DFT results

wurtzite ZnO with Na on 4.17% of the cation sites and Ga on 4.17% of the cation sites, stress-free, one quasi-random Zn44Na2Ga2O48 cell, uniform polarization reversal through the layered hexagonal structure | r²SCAN+rVV10 (remark: this method missed its lab check; real films switch at far lower fields) | ideal coercive field from the steepest point of the switching energy profile, forward: 17.0 MV/cm | intrinsic switching field from the maximum slope of the energy path, backward: 16.8 MV/cm
Pca2₁ HfO2 with 12.5% Ti on the cation sites, (001) film, +2% biaxial strain, Hf28Ti4O64 SQS cell, homogeneous polarization switching via Pbcm with O crossing the cation planes | DFT-PBEsol (remark: the same calculation in r2SCAN+rVV10 missed its lab check; real films switch at far lower fields) | ideal coercive field from the steepest point of the switching energy profile, forward: 15.5 MV/cm | intrinsic switching field from the maximum slope of the energy path, backward: 15.4 MV/cm
Mg/Ta co-substituted Pca2₁ HfO2 (Mg on 3.12% of cation sites, Ta on 6.25% of cation sites), fully relaxed, one Hf29Ta2MgO64 SQS, uniform shift-across (SA) switching path through Pbcm, O passing through the cation planes | DFT (LDA) (remark: the same calculation in r2SCAN+rVV10 missed its lab check; real films switch at far lower fields) | ideal coercive field from the steepest point of the switching energy profile, forward: 17.8 MV/cm | intrinsic switching field from the maximum slope of the energy path, backward: 17.9 MV/cm